Task: estimate the r2SCAN meta-GGA result for Si on Ga's site with added H near the interface of amorphous HfO2 on amorphous InGaZnO4 (2.8 Å into the amorphous InGaZnO4 from interface 1) (remark: one site in one model; this method missed its lab check).
Answer: O–H bond length in charge state +2 0.992 Å, harmonic O–H stretching wavenumber in charge state +2 3149 cm^-1, anharmonic ν(O-H), q = +2 2772 cm^-1, harmonic O–²H stretching frequency, charge state +2 2293 cm^-1 and anharmonic O-D LVM wavenumber, q = +2 2097 cm^-1

Q: What does r2SCAN+rVV10 give for an O DB (two Hf backbonds) + H near the a-HfO2/ML-WSe2 interface (a-HfO2 side of interface 2, d = 1.2 Å) (remark: one site in one model; this method missed its lab check)?
A: The O–H bond length in charge state 0 is 0.998 Å, the harmonic O–H stretching wavenumber in charge state 0 is 3046 cm^-1, the anharmonic ν(O-H), q = 0 is 2602 cm^-1, the harmonic O–²H stretching frequency, charge state 0 is 2218 cm^-1 and the anharmonic O-D LVM wavenumber, q = 0 is 1992 cm^-1.

Q: What does r2SCAN meta-GGA give for N_O + H near the interface of amorphous HfO2 on amorphous InGaZn4O7 (a-InGaZn4O7 side of interface 1, d = 2.7 Å) (remark: one site in one model; the passivant doesn't stay bonded at the defect; this method missed its lab check)?
A: The O–H bond length in charge state +4 is 1.037 Å, the harmonic O–H stretching wavenumber in charge state +4 is 2338 cm^-1, the harmonic O–²H stretching frequency, charge state +4 is 1702 cm^-1 and the anharmonic O-D LVM wavenumber, q = +4 is 1294 cm^-1.

Task: estimate the r2SCAN meta-GGA result for an O dangling bond (backed by one Si) with added OH near the interface of SiO2 on Si(001) (a-SiO2 side of interface 1, d = 4.0 Å) (remark: one site in one model; this method missed its lab check).
Answer: O–H bond length in charge state 0 0.973 Å, harmonic O–H stretching wavenumber in charge state 0 3647 cm^-1, anharmonic ν(O-H), q = 0 3465 cm^-1, harmonic O–²H stretching frequency, charge state 0 2655 cm^-1 and anharmonic O-D LVM wavenumber, q = 0 2558 cm^-1

Task: estimate the r2SCAN meta-GGA result for V_O + 2 H near the amorphous SiO2/amorphous InGaZnO4 interface, model 2 (a-SiO2 side of interface 2, d = 5.7 Å) (remark: one site in one model; the passivant doesn't stay bonded at the defect; this method missed its lab check).
Answer: O–H bond length in charge state +4 0.981 Å, harmonic O–H stretching wavenumber in charge state +4 3501 cm^-1, anharmonic ν(O-H), q = +4 3288 cm^-1, harmonic O–²H stretching frequency, charge state +4 2549 cm^-1 and anharmonic O-D LVM wavenumber, q = +4 2436 cm^-1

Q: What does r2SCAN meta-GGA give for a single oxygen vacancy with an added SH unit near the amorphous HfO2/amorphous In2O3 heterointerface (a-In2O3 side of interface 1, d = 0.6 Å) (remark: one site in one model; the passivant doesn't stay bonded at the defect; this method missed its lab check)?
A: The O–H bond length in charge state +3 is 0.973 Å, the harmonic O–H stretching wavenumber in charge state +3 is 3630 cm^-1, the anharmonic ν(O-H), q = +3 is 3446 cm^-1, the harmonic O–²H stretching frequency, charge state +3 is 2642 cm^-1 and the anharmonic O-D LVM wavenumber, q = +3 is 2545 cm^-1.

Q: What does r2SCAN meta-GGA give for an O vacancy with added 2 H near the interface of amorphous Al2O3 on amorphous InGaZnO4 (0.4 Å into the amorphous Al2O3 from interface 2) (remark: one site in one model; the passivant doesn't stay bonded at the defect; this method missed its lab check)?
A: The O–H bond length in charge state +4 is 0.991 Å, the harmonic O–H stretching wavenumber in charge state +4 is 3209 cm^-1, the anharmonic ν(O-H), q = +4 is 2876 cm^-1, the harmonic O–²H stretching frequency, charge state +4 is 2337 cm^-1 and the anharmonic O-D LVM wavenumber, q = +4 is 2162 cm^-1.

Q: What does r2SCAN meta-GGA give for missing O atom with H added, near the boundary of amorphous Al2O3 on amorphous InGaZn4O7 (a-Al2O3 side of interface 2, d = 0.4 Å) (remark: one site in one model; the passivant doesn't stay bonded at the defect; this method missed its lab check)?
A: The O–H bond length in charge state +3 is 0.972 Å, the harmonic O–H stretching wavenumber in charge state +3 is 3625 cm^-1, the anharmonic ν(O-H), q = +3 is 3430 cm^-1, the harmonic O–²H stretching frequency, charge state +3 is 2639 cm^-1 and the anharmonic O-D LVM wavenumber, q = +3 is 2535 cm^-1.